Calculated properties

formula, symmetry, case, lab value, functional, result
MoTcSi, P-62m, -, -, r²SCAN, computed band gap 0.00 eV
CsPb2I5, Cmmm, -, -, HSE06, computed Eg^dir 2.16 eV; computed SOC-corrected band gap 1.19 eV
W3MoTe2Se6, R3m, -, -, HSE06, computed band gap 1.49 eV
Bi2PTe3Br3, P31m, -, -, rev-vdW-DF2, net magnetic moment μ 0.00 Bohr magnetons per atom
Mg2Al2C2S, R-3m, -, -, HSE06+D3, net magnetic moment μ 0.00 Bohr magnetons per atom
CaIn4Pb5(100) surface, Cmmm, -, -, r²SCAN, work function 3.86 eV
AcNbO4, I41/a, element: O, -, harmonic phonons in HSE06 (as a correction to r²SCAN's), "1D u_rms (O, 0 K, HSE06) 0.0611 angstrom; 1D u_rms (O, 298 K, HSE06) 0.100 angstrom"
Y3ZrO6(21-34) surface, R-3, -, -, r²SCAN, γ_surf 1.09 J m-2
Li2MgSn2Te4, R-3m, -, -, r²SCAN+rVV10, bulk modulus K 41 GPa
Ti2SnO6(10-11) surface, P-31m, -, -, r²SCAN, ionisation energy 7.66 eV
ScNb3O6, P-62m, -, -, r²SCAN, net magnetic moment μ 0.00 Bohr magnetons per atom
La3V2O8(AsO4), C2/c, -, -, r²SCAN, E_f -3.05 eV atom⁻¹
silver monoxide, C2/c, -, AgO (P21/c): density 7.5 g/cm³ (298 K), PBEsol, calculated density 7.01 g cm⁻³; E_compound − E_competing phases 47 meV/atom; density of states at the Fermi level 0.11 per eV per atom
MgZnO2, Cmmm, -, -, G0W0@r²SCAN (with r²SCAN's spin-orbit coupling added), computed G0W0+SOC direct band gap 4.66 eV; computed difference between the direct and fundamental band gaps (G0W0+SOC) 0.04 eV
CsIn(TeO3)BrCl, P2_1/c, -, -, r²SCAN, "largest eigenvalue of κ_lat (r2SCAN, phonon BTE, T = 300 K) 0.41 W/mK"
Sn3GeO4, P4mm, -, -, "r²SCAN with the gap of HSE06, with independent particles", film k at 248 nm 1.73; thin-film refractive index (n) at λ = 248 nm 2.51
LuZnF5, C2/c, -, -, PBE0, static dielectric constant 8.4
MgPtSn, P-62m, -, -, r²SCAN, calculated density 9.78 g cm⁻³; E_compound − E_competing phases 86 meV/atom; cohesive energy of the solid 4.20 eV atom⁻¹; density of states at the Fermi level 0.32 per eV per atom
Mg11CdO12, P-3m1, temperature: 300, -, r²SCAN, κL along c at 300 K (r2SCAN-BTE) 10.23 W/mK
Cu2In2SeS3, C2, -, "CuInS1.5Se0.5 (alloy, I-42d): band gap 1.3 eV (film, spray pyrolysis)", HSE06, computed band gap 1.18 eV
ScZrPd6, P6_3/mmc, -, -, r²SCAN, bulk modulus K 173 GPa
AlB2-type hafnium diboride, -, -, -, G0W0@r²SCAN, excited-electron lifetime at 2 eV from one-shot GW 32.7 fs; inelastic mean free path (IMFP) of 2 eV electrons from G₀W₀ 30.0 nm; inelastic mean free path (IMFP) of 5 eV electrons from G₀W₀ 4.0 nm
Gd2CuTiO6, Pmc2_1, -, -, r²SCAN+U, computed band gap 1.84 eV
Mg3MnO4, R-3m, -, -, r²SCAN+U, bulk modulus K 164 GPa